Computed values

When interstitial O in amorphous InGaZnO4 (at a site where it rests at charge 0 as a peroxide ion, with O bonded to Zn at 1.95 Å, Zn at 2.06 Å, and O bonded to Ga at 1.90 Å, In at 2.32 Å, Fermi level at the conduction band minimum, against ½O2) is calculated with DD-PBE0 (remark: a learned potential made the glass; not checked against measurements, and a related check on crystals missed; a single hole may be bound too weakly; one site in one model), the defect formation energy, q = -1 is 0.37 eV.
When adsorbed CH<sub>3</sub>C(CH)CHC(CH)CH<sub>3</sub> on Ru(10-15) is calculated with RPBE//rev-vdW-DF2 (remark: the same calculation in rev-vdW-DF2 missed its lab check), the energy of formation from CH<sub>4</sub>(g) and H<sub>2</sub>(g) is 7.06 eV.
When adsorbed CF<sub>2</sub> on Mo(110) is calculated with optB88-vdW//rev-vdW-DF2 (remark: the same calculation in rev-vdW-DF2 missed its lab check; some starts fell apart, so it may be short-lived), the formation energy referenced to gas-phase HF, CH<sub>4</sub> and H<sub>2</sub> is 2.07 eV.
We ran optB88-vdW//rev-vdW-DF2 on NH<sub>2</sub>* on CH<sub>2</sub>CHCH<sub>2</sub>-precovered Rh(111), 3.0 CH<sub>2</sub>CHCH<sub>2</sub> nm⁻² (slab cell with a surface area of 1.01 nm²) (remark: the same calculation in rev-vdW-DF2 missed its lab check on clean surfaces) and found that its energy of formation from NH<sub>3</sub>(g) and H<sub>2</sub>(g) is -0.27 eV and its shift in adsorption energy vs. the clean surface (positive if weaker) is 0.21 eV.